{"formula": "amorphous SiO2 with 4.1 OH per nm²", "case": "C atom (in C4H8O; bonded to 3 H and C) of reacted butanal (inserted into a surface Si-O bond), coverage 0.69 per nm²", "xc": "PBEsol ΔSCF on r2SCAN+rVV10 geometries", "remark": "its lab check passed, but had no case like this; one small patch, and a learned potential made the glass; the surface is metastable, as it has a lower form; other products may be lower", "core-level C 1s binding energy (from the vacuum level of the adsorbate-free surface, calibrated to one measured line) [eV]": 290.22}
{"formula": "O(2×2)/Ru(0001) surface with hcp-site O at 1/4 ML coverage", "case": "C atom (in C5CrO5; bonded to O and Cr; one of 3 alike) of reacted Cr(CO)6 (split into C5CrO5 (on Ru) and CO (on Ru)), surface coverage 0.99 nm⁻²", "xc": "r2SCAN ΔSCF on r2SCAN+rVV10 geometries", "remark": "its lab check passed, but had no case like this; other products may be lower", "core-level C 1s binding energy (from the Fermi level, calibrated to one measured line) [eV]": 285.77}